Calculated properties

Compound & Space group & Theory & Formation energy per atom [eV per atom] \\
\hline
Sc$_{2}$GaC & R3m, rhombohedral & r2SCAN+SOC & -0.65 \\